| Formula | Space group | Case | Method | Remark | Computed electronic band gap [eV] | experiment |
|---|---|---|---|---|---|---|
| Ga₅FeLa | P4/mmm | - | HSE03 | not the ground state; doubtful | 0.00 | - |
| IrCs₂F₆ | Fm-3m | - | LDA | - | 0.00 | - |
| Ba₂OTe | P4/nmm | -3% (001) biaxial strain | GAM | - | 1.91 | unstrained Ba2OTe (P4/nmm): optical gap = 3.0 eV (approximate value) |
| La₂STeH₂ | P-3m1 | uniaxial ε_[1-100] = +3%, ε_⊥ = 0 | MVS | - | 2.24 | - |